Calculated properties

A tungsten–vacancy defect pair ($\mathrm{W_{In}}$–$\mathrm{V_{In}}$) in monoclinic Ga1 In1 O4 Zn1 (space group #10) (Ga and Zn ordered in rows, charge -1, spin 1/2, on the In site with 6 O at a mean 2.19 Å and the In site with 6 O at a mean 2.19 Å, about C1 symmetry, nucleus: In with 6 O at 2.15 to 2.25 Å, 3.35 Å from the atom with the most spin) was studied in PBEsol on HSE06 geometries (remark: sensitive to the k-mesh), where its quadrupolar coupling constant C$_{Q}$ of ¹¹⁵In equals 146 MHz and its integrated spin magnetization in the atom's Voronoi volume equals 0.026 electrons.
An indium–hydrogen defect pair ($\mathrm{In_{Hf}}$–$\mathrm{H_{i}}$) in m-HfO$_{2}$ (charge -1, spin 1/2, about C1 symmetry, nucleus: In with 7 O at 2.09 to 2.37 Å, part of the defect, 4.22 Å from the atom with the most spin) was studied in PBEsol on HSE06 geometries (remark: this charge is never the stable one), where its quadrupolar coupling constant C$_{Q}$ of ¹¹⁵In equals 127 MHz and its integrated spin magnetization in the atom's Voronoi volume equals 0.000 electrons.
Within r²SCAN on HSE06 geometries, In on C's site in C (space group Fd-3m) (charge +1, spin 1, about C3v symmetry, nucleus: In with 12 C at 1.88 to 2.59 Å, part of the defect, 1.93 Å from the atom with the most spin) is found to have a quadrupolar coupling constant C$_{Q}$ of ¹¹⁵In of -689 MHz and an integrated spin magnetization in the atom's Voronoi volume of 0.132 electrons.
An iridium-for-indium substitution ($\mathrm{Ir_{In}}$) in bixbyite In$_{2}$O$_{3}$ (charge +3, spin 3/2, on the In site with 6 O at a mean 2.18 Å, about S6 symmetry, nucleus: In with 6 O at 2.11 to 2.27 Å, 3.88 Å from the atom with the most spin, mean of 6 alike) was studied in PBEsol on HSE06 geometries, where its quadrupolar coupling constant C$_{Q}$ of ¹¹⁵In equals -140 MHz and its integrated spin magnetization in the atom's Voronoi volume equals 0.002 electrons.
Within DD-PBE0 on HSE06 geometries, Ca on Ga's site next to In on Ga's site in wurtzite GaN (space group P63mc) (charge 0, spin 1/2, about C1 symmetry, nucleus: In with 4 N at 2.07 to 2.12 Å, part of the defect, 4.89 Å from the atom with the most spin) is found to have a quadrupolar coupling constant C$_{Q}$ of ¹¹⁵In of -92.0 MHz and an integrated spin magnetization in the atom's Voronoi volume of 0.000 electrons.